DFT results

Y3Co2Au [P4/mmm] | r²SCAN | net moment 0.00 μB/atom
ZnScInF₆ [P312, trigonal] | r²SCAN+SOC | r2SCAN gap with the coupling 4.09 eV
KAcO₂ [R3̄m, rhombohedral] | HSE06 | calculated least direct gap 5.04 eV | calculated band gap with spin-orbit coupling 4.29 eV | calculated least direct gap with spin-orbit coupling 4.83 eV
Pt₉In₂Bi [P4/mmm, tetragonal] | r²SCAN | reflectance (450 nm) 60 % | reflectance (550 nm) 63 % | reflectance (633 nm) 65 % | reflectance (650 nm) 65 %